At the SevenNet-0 (machine-learned potential) level, cubic Ba₂Au in Fm-3m, cubic shows an aggregate compressional wave velocity V_P of 1.903 km/s, a transverse elastic wave velocity in the polycrystal of 0.878 km/s and a Debye temperature from elastic wave velocities of 83.20 K. According to SevenNet-0 (machine-learned potential), cubic Ag₃AsSe₄ in P-43m, cubic has an aggregate compressional wave velocity V_P of 2.971 km/s, a transverse elastic wave velocity in the polycrystal of 0.847 km/s and a Debye temperature from elastic wave velocities of 95.73 K. According to SevenNet-0 (machine-learned potential), monoclinic Sn₄Si₃Ge₃ in Cm, monoclinic has an aggregate compressional wave velocity V_P of 4.008 km/s, a transverse elastic wave velocity in the polycrystal of 1.885 km/s and a Debye temperature from elastic wave velocities of 210.2 K. According to GGA-PBEsol, MgRuGa in Cmcm has an aggregate compressional wave velocity V_P of 4.667 km/s, a transverse elastic wave velocity in the polycrystal of 2.831 km/s and a Debye temperature from elastic wave velocities of 373.7 K. At the PET-MAD-S 1.6 (machine-learned potential) level, cubic Ca₃MgN in Pm-3m, cubic shows an aggregate compressional wave velocity V_P of 5.970 km/s, a transverse elastic wave velocity in the polycrystal of 3.556 km/s and a Debye temperature from elastic wave velocities of 401.3 K. At the GGA-PBEsol level, orthorhombic Na₃BaCa₂P₂Sb in Amm2, orthorhombic shows an aggregate compressional wave velocity V_P of 4.667 km/s, a transverse elastic wave velocity in the polycrystal of 2.800 km/s and a Debye temperature from elastic wave velocities of 311.9 K. According to GGA-PBEsol, monoclinic InGa₃Al₂N₆ in Cm, monoclinic has an aggregate compressional wave velocity V_P of 7.504 km/s, a transverse elastic wave velocity in the polycrystal of 4.170 km/s and a Debye temperature from elastic wave velocities of 609.0 K. At the PET-OMAD-S (machine-learned potential) level, zinc-blende MgTe shows an aggregate compressional wave velocity V_P of 3.726 km/s, a transverse elastic wave velocity in the polycrystal of 1.542 km/s and a Debye temperature from elastic wave velocities of 161.3 K. At the HSE06 hybrid DFT level, Ga3AlAs2Sb2 in Pmm2 shows an aggregate compressional wave velocity V_P of 4.773 km/s, a transverse elastic wave velocity in the polycrystal of 2.797 km/s and a Debye temperature from elastic wave velocities of 312.1 K. According to SevenNet-l3i5 (machine-learned potential), cubic InAlO₃ in Pm-3m, cubic has an aggregate compressional wave velocity V_P of 7.066 km/s, a transverse elastic wave velocity in the polycrystal of 3.738 km/s and a Debye temperature from elastic wave velocities of 572.3 K. According to r2SCAN meta-GGA, trigonal Ru₃Ti₂Al in P-3m1, trigonal has an aggregate compressional wave velocity V_P of 6.697 km/s, a transverse elastic wave velocity in the polycrystal of 3.624 km/s and a Debye temperature from elastic wave velocities of 499.2 K. According to GGA-PBEsol, tetragonal MgCdZn₂Te₄ in I-4, tetragonal has an aggregate compressional wave velocity V_P of 3.570 km/s, a transverse elastic wave velocity in the polycrystal of 1.814 km/s and a Debye temperature from elastic wave velocities of 193.3 K. According to GGA-PBEsol, rhombohedral Sr₃Zn₃BiAs₂H₃ in R3, rhombohedral has an aggregate compressional wave velocity V_P of 4.081 km/s, a transverse elastic wave velocity in the polycrystal of 2.453 km/s and a Debye temperature from elastic wave velocities of 301.8 K. At the GGA-PBEsol level, Cr5Pt in Cmmm (remark: doubtful) shows an aggregate compressional wave velocity V_P of 5.753 km/s, a transverse elastic wave velocity in the polycrystal of 3.151 km/s and a Debye temperature from elastic wave velocities of 453.8 K. According to MACE-MPA-0 (machine-learned potential), MgIr2 in Fd-3m has an aggregate compressional wave velocity V_P of 4.271 km/s, a transverse elastic wave velocity in the polycrystal of 2.042 km/s and a Debye temperature from elastic wave velocities of 269.4 K. According to GGA-PBEsol, monoclinic Cd₂SnSe₃S in Cm, monoclinic has an aggregate compressional wave velocity V_P of 2.876 km/s, a transverse elastic wave velocity in the polycrystal of 1.569 km/s and a Debye temperature from elastic wave velocities of 171.6 K. According to PET-MAD-S 1.6 (machine-learned potential), cubic NaLaOsH₆ in F-43m, cubic has an aggregate compressional wave velocity V_P of 4.218 km/s, a transverse elastic wave velocity in the polycrystal of 2.418 km/s and a Debye temperature from elastic wave velocities of 362.4 K. At the GGA-PBEsol level, orthorhombic ZrAu₂In in Pmmm, orthorhombic shows an aggregate compressional wave velocity V_P of 3.337 km/s, a transverse elastic wave velocity in the polycrystal of 1.296 km/s and a Debye temperature from elastic wave velocities of 163.2 K. According to PET-MAD-S 1.6 (machine-learned potential), Cs2CaMgF6 in Fm-3m has an aggregate compressional wave velocity V_P of 5.012 km/s, a transverse elastic wave velocity in the polycrystal of 2.864 km/s and a Debye temperature from elastic wave velocities of 373.4 K. According to HSE06 hybrid DFT, Cu4SnPbTe6 in Cm has an aggregate compressional wave velocity V_P of 3.429 km/s, a transverse elastic wave velocity in the polycrystal of 1.827 km/s and a Debye temperature from elastic wave velocities of 196.8 K. At the PET-OMat-S (machine-learned potential) level, cubic Cr₇Ge in Pm-3, cubic shows an aggregate compressional wave velocity V_P of 6.810 km/s, a transverse elastic wave velocity in the polycrystal of 3.654 km/s and a Debye temperature from elastic wave velocities of 533.0 K. At the PET-OMAD-S (machine-learned potential) level, cubic LaAu₄Zn in F-43m, cubic shows an aggregate compressional wave velocity V_P of 3.099 km/s, a transverse elastic wave velocity in the polycrystal of 1.110 km/s and a Debye temperature from elastic wave velocities of 138.7 K. At the GGA-PBEsol level, ScMo5 in Cmmm shows an aggregate compressional wave velocity V_P of 6.186 km/s, a transverse elastic wave velocity in the polycrystal of 3.280 km/s and a Debye temperature from elastic wave velocities of 434.8 K. At the GGA-PBEsol level, MoAl2 in Cmmm shows an aggregate compressional wave velocity V_P of 6.806 km/s, a transverse elastic wave velocity in the polycrystal of 3.786 km/s and a Debye temperature from elastic wave velocities of 510.0 K.